formula	space group	system	method	remark	result
indium monophosphide (InP)	F-43m	ordered alloy with C substituting for 1 of 8 P atoms, In8P7C (F-43m), uncharged cell, stretched in the [111] direction with all other strains free to relax	r2SCAN	on a k-mesh that may miss the band edges	calculated bandgap between the highest occupied and lowest unoccupied states when strained 12.5% in tension (zero if the guest species contributes free carriers) 0.00 eV; calculated bandgap between the highest occupied and lowest unoccupied states when strained 15% in tension (zero if the guest species contributes free carriers) 0.00 eV; calculated bandgap between the highest occupied and lowest unoccupied states when strained 16.2% in tension (zero if the guest species contributes free carriers) 0.00 eV; calculated bandgap between the highest occupied and lowest unoccupied states when strained 17.5% in tension (zero if the guest species contributes free carriers) 0.00 eV
elemental silicon (Si)	Fd-3m	(111)[11-2] shear with a fixed superimposed hydrostatic pressure of 4 GPa, other stresses relaxed to their hydrostatic values, stress and strain in excess of the hydrostatic preload	r2SCAN	on a k-mesh that may miss the band edges	calculated band gap at 17.5% shear strain 0.00 eV; calculated band gap at 21% shear strain 0.00 eV; calculated band gap at 24.5% shear strain 0.00 eV; calculated band gap at 28% shear strain 0.00 eV; calculated band gap at 31.5% shear strain 0.00 eV; calculated band gap at 35% shear strain 0.00 eV
gallium monoarsenide (GaAs)	F-43m	(100) biaxial tension, equal in-plane strains, zero out-of-plane normal stress	HSE06 on r²SCAN geometries	on a coarse k-mesh that may miss the band edges	band gap at the r2SCAN maximum stress 0.00 eV
free-standing monolayer SnO	-	-	HSE06	-	calculated band gap 3.99 eV